- 3C-SiC, silicon-site lithium, 1 × 10^20 defects per cm^3, each with charge -1 and 2 unpaired electrons, no phonon scattering by free carriers: r²SCAN + T-matrix and Boltzmann transport (remark: this method missed its lab check on dopants that give free carriers; leaves out scattering by the defect's spin or reorientation; rough, as its electronic state depends on the k-points) average mass-only phonon-defect scattering rate at 2 THz 0.036 ns⁻¹, average mass-only phonon-defect scattering rate at 3 THz 0.18 ns⁻¹, average mass-only phonon-defect scattering rate at 4 THz 0.58 ns⁻¹, average mass-only phonon-defect scattering rate at 6 THz 2.9 ns⁻¹, average mass-only phonon-defect scattering rate at 8 THz 10 ns⁻¹, average mass-only phonon-defect scattering rate at 12 THz 72 ns⁻¹
- V on Ti's site in amorphous Ti35Al15N50, mean over sites: RPBE on r²SCAN geometries (remark: not checked against measurements; a learned potential made the glass; sites were chosen for an easy hop of the host's atom) hopping barrier to a neighbouring vacant Ti site 0.79 eV
- BP atop Se-W-S (bottom to top) WSSe, AbA Ca stacking, sites labeled bottom to top, uppercase for anions and lowercase for cations, strained to the same lattice parameter: optB86b-vdW (remark: not checked against measurements; sensitive to the choice of valence shells) E − E(AbA Bc) 39.28 meV per unit cell, vdW gap d_vdW (atomic plane to atomic plane) 3.540 Å
- wurtzite ZnO, zinc-site magnesium complexed with zinc-site silver, charge +1, spin 1, about C1 symmetry, nucleus: Zn with 4 O at 1.95 to 2.01 Å, 3.41 Å from the atom with the most spin: PBEsol on HSE06 geometries eQV_zz/h (⁶⁷Zn) 7.93 MHz, net unpaired spin inside the atomic Voronoi polyhedron 0.012 electrons
- Zn4SeS3 (space group P-43m), N on Se's site, an ordered alloy: DD-RSH-CAM nearest-neighbour N–S distance, charge state +2 1.66 Å, N off-site displacement, q = +2 1.22 Å, nearest-neighbour N–S distance, charge state +1 1.80 Å, N off-site displacement, q = +1 1.14 Å, nearest-neighbour N–Zn distance, charge state 0 2.04 Å, N off-site displacement, q = 0 0.04 Å
- Re(0001) at a terrace loading of 1.0 O/nm², etch step *Re + *O → ReO(g) (the Re is an adatom, and takes O from the terrace), 1.05 nm^2 surface supercell: rev-vdW-DF2//r²SCAN+rVV10 (remark: not checked against measurements) kinetic barrier 1.55 eV, reverse activation energy from an intermediate 0.59 eV
- cubic Y2O3, yttrium-site hafnium complexed with yttrium-site aluminum, most stable geometry for each charge state: DFT-r2SCAN (remark: one charge would lose its carrier to a band; not checked against measurements) E(-1/0) - E_VBM 4.73 eV, d(E_T − E_V)/dp, 0/-1 level 79 meV/GPa, pressure coefficient of the depth of the (0/-1) charge transition level below the conduction band edge -51 meV/GPa
- clean TiN(100) surface, ordered monolayer of the sulfonic acid C8H18O3S (R-SO3H → RSO3* + ½ H2, R = octyl), 4.48 molecules per square nanometre, with 2 in the computational cell: BEEF-vdW on rev-vdW-DF2 geometries (remark: this kind of calculation missed its lab check; such changes were mostly too negative) work function change upon coating 0.89 eV
- H⁺ release from aqueous [Pb(C2H4NO2)(H2O)3]⁺ with elimination of H2O to form dissolved [Pb(C2H4NO2)(OH)(H2O)], ligand, in any protonation state: glycinate: PBE0-D3(BJ)/SMD//B3LYP-D4 with no outer waters and a literature proton hydration energy (remark: the same calculation in ωB97M-V/SMD missed its lab check; the method's mean absolute error on like measurements is 4.1 log units) dissociation constant (pKa, 25 °C) 8.4
- tetragonal SrTiO3 (space group I4/mcm), titanium-site cobalt, charge 0, spin 1/2, about C1 symmetry, nucleus: Ti with 6 O at 1.89 to 2.04 Å, 3.89 Å from the atom with the most spin: DD-PBE0 on HSE06 geometries (remark: not checked against measurements; some of the distortion may be the host's own) ⁴⁷Ti quadrupolar coupling constant 6.36 MHz
- AlN (space group F-43m), (1 0 0) facet, 19.7 Å slab cut with a step profile, in-plane cell lengths 6.18 and 6.18 Å, N lying 0.15 Å inward of the outermost atom: DFT-r2SCAN (remark: may depend on the slab's thickness) net Bader charge -2.34 e, closest N-Al contact 1.789 Å
- the aqueous cleavage of the Si-N bond of Si(NH2)(OH)2-NHSiH3 (a cluster model of silicon nitride) by F⁻ with NH4⁺, 3 further explicit waters, etchant at 1 mol/L, its parts already together, an alternative to the lowest path found, associative path: ωB97M-V/SMD//B3LYP-D4 (remark: this method missed its lab check; ωB97M-V's Si-N barriers are far below those from measured etch rates) Gibbs free energy barrier at 25 °C (largest rise from the reactants or any preceding minimum) 75.1 kJ/mol
- gas-phase adduct of MoI4 with Si2H6 preceding oxidative addition to form Mo(SiH3)2I4, on the triplet surface: r²SCAN-D4//ωB97X-D3(BJ) (remark: not checked against measurements) relative enthalpy at 298 K (vs. separated reactants) -3.9 kJ/mol
- ordered Mg0.75Cd0.25Te (space group P-43m), titanium interstitial, chemically ordered alloy: DFT-HSE06 (remark: a lower state may be missing; a charge may not be stable; a further charge may be stable; this method missed its lab check) q_max (stable charge states) 3 e
- amorphous In2O3, In atom (bonded to 5 O; 3.25 Å from the defect) at interstitial H (charge -1; as a hydroxyl; nearest metals In at 2.6 Å, In at 2.7 Å, In at 2.7 Å, In at 2.8 Å and In at 2.9 Å): LAK on r²SCAN geometries (remark: such values missed their lab check, which had only other elements; a learned potential made the glass; it may ionize in a larger cell; metals trap two of the electrons, and in HSE06 such forms are almost never as stable as charge +1; includes a lasting rearrangement of the glass) quadrupole coupling constant C_Q of ¹¹⁵In 183 MHz
- an adlayer of CH on Al-terminated D023-ZrAl3(110), 1.47 nm² cell: optB88-vdW//rev-vdW-DF2 (remark: not checked against measurements; the surface itself rearranges; at best metastable in rev-vdW-DF2) average formation energy per adsorbed species at 12.2 per square nanometre, relative to CH4 and H2 in the gas phase 1.70 eV